Simulation summary

| Compound | Space group | System | Functional | Remark | Magnetization M [Bohr magnetons per atom] |
|---|---|---|---|---|---|
| MoMn₂Al₅ | I4/mmm, #139 | -3% uniaxial deformation along [100] | HSE06 | - | 0.85 |
| Mn2Ga2Si | P-3m1 | -1% biaxial strain in the (0001) plane | LDA | - | 0.55 |
| CrIr3 | Pm-3m | +1.5% uniaxial strain along [111] | LDA | - | 0.26 |
| NpGa₆ | P4/mmm, #123 | - | HSE06 | - | 0.00 |
| Mn₂CoPt₂Ni | P4mm, #99 | - | r2SCAN | not the ground state | 1.92 |
| CoRu₅Sn₆ | C2/m, #12 | ε_biax = +2.4% in the (001) plane | HSE06 | - | 0.44 |
| TiReS₄ | P-3m1, #164 | at 4 GPa | PBEsol | - | 0.00 |
| BaCeCo₂O₆ | P4/mmm, #123 | - | HSE06 | doubtful | 0.00 |
| MnCu₂SO₆ | R3, #146 | - | PBEsol+SOC | doubtful | 0.30 |
| Fe₂Co | P-3m1, #164 | - | WC | - | 2.26 |
| LiSc₂RuO₆ | C2/m, #12 | - | r2SCAN | - | 0.30 |
| Na6CrFeSi2C2O14 | Pm | +2.25% shear strain between [010] and [100] | MGGAC | not the ground state | 0.31 |
| Na₃RuF₇ | Cm, #8 | - | TASK | - | 0.18 |
| NbVSe₄ | Pm, #6 | at the lattice parameters of NbMoSe₄ | HSE06+D3(BJ) | - | 0.33 |
| YRuO3 | Pnma | - | WC | - | 0.15 |
| Fe₅RhPt₂ | I4/mmm, #139 | - | PBEsol | - | 1.76 |